compound  symmetry  case  functional  remark  result
BaCaCu$_4$Si$_4$  Cmmm, #65  same cell size and shape as BaCaAu$_4$Si$_4$  rMS-RPBEl  -  electronic density of states near the Fermi level (within about 0.2 eV) 0.383 states/eV per atom
Zr4CuAg  P4/mmm  on the lattice of Zr4AuAg  DFT (LDA)  -  electronic density of states near the Fermi level (within about 0.2 eV) 0.740 states/eV per atom
Hf$_2$TaNbN$_4$  P3m1, #156  -  hybrid DFT (HSE06)  -  electronic density of states near the Fermi level (within about 0.2 eV) 0.158 states/eV per atom
CaPdAgSi$_2$  I$\bar{4}$m2, #119  -  N12  -  electronic density of states near the Fermi level (within about 0.2 eV) 0.423 states/eV per atom
TiNiCuAl  F$\bar{4}$3m, #216  under an applied pressure of 12 GPa  hybrid DFT (HSE06)  -  electronic density of states near the Fermi level (within about 0.2 eV) 0.301 states/eV per atom; mean carrier speed at the Fermi energy 4.393 10⁵ m/s
C54-TiSi$_2$  -  -  TM  -  electronic density of states near the Fermi level (within about 0.2 eV) 0.360 states/eV per atom
Y$_2$PTe  R$\bar{3}$m, #166  -  hybrid DFT (HSE06)  -  electronic density of states near the Fermi level (within about 0.2 eV) 0.323 states/eV per atom; mean carrier speed at the Fermi energy 6.773 10⁵ m/s
SrRuGa  P4/nmm, #129  -  MS-B86bl  -  electronic density of states near the Fermi level (within about 0.2 eV) 0.581 states/eV per atom
CaZrPd2  P4/mmm  -  rSCAN  doubtful  electronic density of states near the Fermi level (within about 0.2 eV) 0.605 states/eV per atom; mean carrier speed at the Fermi energy 4.660 10⁵ m/s
Mg$_2$PdNi  P4/mmm, #123  -  WC  -  electronic density of states near the Fermi level (within about 0.2 eV) 0.389 states/eV per atom
MoRu$_3$Al$_2$  P4/mmm, #123  -  AM05  -  electronic density of states near the Fermi level (within about 0.2 eV) 0.654 states/eV per atom
In$_4$NP$_2$As  R3m, #160  under an applied pressure of 4 GPa  v2-sregTM  -  electronic density of states near the Fermi level (within about 0.2 eV) 0.070 states/eV per atom
MoZnSb  I4mm, #107  -  hybrid DFT (HSE06)  -  electronic density of states near the Fermi level (within about 0.2 eV) 0.598 states/eV per atom; mean carrier speed at the Fermi energy 3.199 10⁵ m/s
Ti$_2$NbC  C2/m, #12  -  DFT (PBEsol)  -  electronic density of states near the Fermi level (within about 0.2 eV) 0.832 states/eV per atom; mean carrier speed at the Fermi energy 3.147 10⁵ m/s; shear modulus (VRH average) 63.93 GPa; modulus of elasticity (Hill average) 169.2 GPa; orientationally averaged unscreened plasma frequency 4.386 eV; direction-averaged ρλ 10.07 10⁻¹⁶ Ω m²
HfNb$_2$N  P4/nmm, #129  -  optB88-vdW  -  electronic density of states near the Fermi level (within about 0.2 eV) 0.835 states/eV per atom
InAu$_2$Sb  Pm, #6  -  hybrid DFT (HSE06)  -  electronic density of states near the Fermi level (within about 0.2 eV) 0.327 states/eV per atom; mean carrier speed at the Fermi energy 10.80 10⁵ m/s